First-principles data

[r2SCAN+rVV10] Li6MgTe4 (Cmcm): cell volume per atom = 25.1 Å³/atom
[DFT (r2SCAN)] TiHf2Sr2KON5 (P4/nmm): cell volume per atom = 16.1 Å³/atom
[DFT (r2SCAN)] W10Ti3C13 (P6_3/mmc): cell volume per atom = 10.3 Å³/atom
[DFT (r2SCAN)] Mo2GeC (P6_3/mmc): cell volume per atom = 13.3 Å³/atom